Formula; Case; Method; Remark; Result
Mo3Si(110) surface reaction Si3H8* → SiH3SiHSiH3* + H* (Si-terminated slab, 8.9 at./nm² of preadsorbed Si); 1.35 nm² cell; r2SCAN+rVV10//rev-vdW-DF2; "the same calculation in rev-vdW-DF2 missed its lab check on clean surfaces' barriers; the barrier may be too low, as DFT didn't follow the whole path; it binds differently on the clean surface"; transition-state energy relative to that on the clean surface, both referenced to the gas phase 1.61 eV
the reaction Si2H6* → 2 SiH3* on Co/Si-terminated CoSi(100) precovered with 1.9 (Cp) per nm²; 1.56 nm² cell; r2SCAN+rVV10//rev-vdW-DF2; "the same calculation in rev-vdW-DF2 missed its lab check on clean surfaces' barriers; the slab's lower magnetic state isn't used"; "reverse reaction barrier with respect to separately adsorbed products 1.03 eV; E_TS relative to the gas-phase reactant -2.09 eV"
hydroxylated (001) face of anatase-phase TiO2 bearing 4.7 terminal OH groups per square nanometer; "N atom (in C10H31N5Ta; bonded to H, 2 C and Ta) of reacted Ta(NMe2)5 (turned into C10H31N5Ta (with H from the slab, on O)), coverage 0.78 per nm²"; r2SCAN ΔSCF on r2SCAN+rVV10 geometries; "its lab check passed, but had no case like this; the real surface's full reconstruction is left out; other products may be lower"; E_B(N 1s) (adsorbate-free surface E_vac = 0, calibrated to one experimental line) 404.93 eV
OH-terminated amorphous InGaZnO4 (6.9 OH nm⁻²); "surface O atom (bonded to Ga and 2 In; 3.2 Å below the adsorbate-free surface's top heavy atom) beside the adsorbed product of the step O-H* + O-ZnEt* → (O)2Zn* + C2H6 (earlier: ZnEt2 binds at O-H and loses Et as C2H6), coverage 0.86 per nm²"; r2SCAN on r2SCAN+rVV10 geometries; "one small patch, and a learned potential made the glass; the surface is metastable, as it has a lower form; the product may have lower forms"; "initial-state Bader charge of O (no core hole) -1.26 e; Bader charge on O in the core-hole state, including the charge of the hole -0.80 e"
bare Si(100) in the p(2×2) buckled-dimer reconstruction; "C atom (in C4H12NSi; bonded to 2 H, N and C; one of 2 alike) of reacted SiH2(NEt2)2 (split into C4H12NSi (on Si) and C4H10N (on Si)), coverage 0.42 per nm²"; PBEsol ΔSCF on r2SCAN+rVV10 geometries; "its lab check passed, but had no case like this; other products may be lower"; E_B(C 1s) (adsorbate-free surface E_vac = 0, calibrated to one experimental line) 291.08 eV
stepped V(110) surface with a single Ru adatom at a close-packed step; -; transition-state theory on PBEsol; the same calculation in r2SCAN+rVV10 missed its lab check on barriers; "step-edge diffusion hop rate per path along the lower side of the step at 25 °C 3.2e+06 s⁻¹; step-edge diffusion hop rate per path along the lower side of the step at 100 °C 5e+07 s⁻¹; step-edge diffusion hop rate per path along the lower side of the step at 250 °C 1.1e+09 s⁻¹; step-edge diffusion hop rate per path along the lower side of the step at 400 °C 6.2e+09 s⁻¹"
amorphous Ga-Zn oxide (Ga:Zn = 1:2); "O atom (bonded to 1 Ga and 2 Zn; 2.01 Å from the defect) at interstitial H (charge +1; as a hydroxyl; nearest metals Ga at 2.4 Å, Zn at 2.5 Å, Zn at 2.6 Å, Zn at 2.8 Å and Ga at 2.9 Å)"; LAK on r2SCAN geometries; "such values missed their lab check; a learned potential made the glass; includes a lasting rearrangement of the glass"; C_Q(¹⁷O) 3.89 MHz
wurtzite Al0.75Sc0.25N with Si on 6.25% of the cation sites and compensating vacancies on 2.08% of the cation sites; (0001) film at -1% biaxial strain, one quasi-random Al32Sc12Si3N48 cell, uniform polarization reversal through the layered hexagonal structure; r2SCAN+rVV10; -; "transition-state volume per cation 19.96 Å^3; (c/a)_TS 1.433; computed energy gap (at the transition state) 2.29 eV"
a single S adatom on monolayer 1T-PtSe2; -; transition-state theory on PBEsol; "the same calculation in r2SCAN+rVV10 missed its lab check on barriers; the prefactor is assumed, and may be tenfold off"; "k_hop per path along the easiest direction (T = 25 °C) 14 s⁻¹; k_hop per path along the easiest direction (T = 100 °C) 3800 s⁻¹; k_hop per path along the easiest direction (T = 250 °C) 2.5e+06 s⁻¹; k_hop per path along the easiest direction (T = 400 °C) 9.7e+07 s⁻¹"
a-InGaZnO (In:Ga:Zn = 3:2:1); "O atom (bonded to 1 In, 1 Ga and 1 Zn; 3.60 Å from the defect) at interstitial H (charge -1; as a hydroxyl; nearest metals Ga at 2.4 Å, In at 2.5 Å, In at 2.8 Å, In at 3.0 Å and In at 3.6 Å)"; r²SCAN; "not checked against measurements; a learned potential made the glass; it may ionize in a larger cell; metals trap two of the electrons, and in HSE06 such forms are almost never as stable as charge +1; without the cell's charged background, about 0.2 eV higher per unit of positive charge; with the core hole its sign may differ"; "ΔE_B(O 1s, initial state) with respect to the pristine-film O average 0.11 eV; initial-state ΔBE(O 1s) vs. the same atom without the defect 0.10 eV"
amorphous In-Ga oxide (In:Ga = 1:5); "Ga atom (neighbours O at 1.76, 1.82, 1.85 and 1.88 Å; nearest metal Ga at 3.05 Å; 2.88 Å from the defect) at an O vacancy (charge +2; the missing O was bonded to 2 Ga; nearest metals Ga at 2.7 Å, Ga at 2.7 Å, Ga at 2.9 Å, Ga at 2.9 Å and Ga at 3.4 Å)"; HSE06 ΔSCF on r2SCAN geometries; "not checked against measurements; a learned potential made the glass; includes a lasting rearrangement of the glass; without the cell's charged background, about 0.2 eV higher per unit of positive charge"; Ga 2p XPS binding energy shift vs. the mean over Ga atoms in the defect-free film -0.46 eV
AlN(0001) with 75% F coverage relative to the top-layer Al sites; "S atom (bonded to 2 H, and to Al of the surface; donating 2 H bonds to F) of intact adsorbed H2S, coverage 1.00 per nm²"; r2SCAN on r2SCAN+rVV10 geometries; "the slab has an unscreened polarization field; a bond of the surface opens"; "initial-state Bader charge of S (no core hole) -0.23 e; Bader charge on S in the core-hole state, including the charge of the hole -0.21 e; screening electrons gained by the adsorbate with the core hole (Bader count, which overstates charge transfer) 0.22"